With DFT-r2SCAN, we obtain for tetragonal NiAu4Ag [P4/mmm] (+4.5% shear strain between [100] and [001]) an average distance from each atom to its closest neighbor of 2.730 Å, a distance from nickel to the closest atom in its first coordination shell of 2.611 Å and a maximum first-shell bond length around nickel of 2.904 Å.

Calculations on trigonal Sb3AlN3P [P3m1] with DFT-r2SCAN yield a Sb-site bond distance averaged over the first neighbor shell of 2.439 Å.

Calculations on triclinic SnHfSiGeO7 [P1] (-3.6% uniaxial strain along [001]) with DFT-r2SCAN yield a lowest Γ-point phonon frequency excluding acoustic modes (imaginary reported as negative) of 69.17 cm-1, an average ε∞ of 3.991 and a static refractive index n(0) averaged over directions of 1.998.

With DFT-HSE06, we obtain for hexagonal titanium monocarbide [P-6m2] (on the lattice of TiN) a calculated band-gap energy of 0.00 eV.

With DFT-HSE06, we obtain for Ba2CaB2Se6 [C2/m] an ω_max(Γ) of the simulation cell of 754.7 cm-1.

With r2SCAN+D3(BJ), we obtain for Zr2TiS3H3I3 [Cm] (remark: without LO-TO splitting) a highest phonon wavenumber at q = 0 (without LO–TO splitting) of 1171 cm-1.

Calculations on monoclinic Li2Ga2Se3S [C2] with DFT-HSE06 yield a calculated band-gap energy of 3.37 eV.

With PET-OMat-S (machine-learned potential), we obtain for Ti3Mo2Rh [P4/mmm] a ΔHf of -0.34 eV atom⁻¹.

Calculations on orthorhombic barium disilicide (+1.5% uniaxial strain along [001], other dimensions held) with DFT-HSE06 yield a calculated band-gap energy of 1.39 eV. Measurements on unstrained BaSi2 (Pnma) find a band gap of 1.3 eV.

With PET-OMat-S (machine-learned potential), we obtain for HfCu2 [P6/mmm] a V/N of 15.1 Å^3/atom.

With SCAN, we obtain for hexagonal TiWS2Te2 [P-6m2] (remark: doubtful: it includes the strain energy of another functional's geometry) a ΔHf of -0.69 eV atom⁻¹.

With TPSSh, we obtain for BeAg2TiS4 [I-42m] (-3% uniaxial strain along [100]) a V/N of 20.3 Å^3/atom.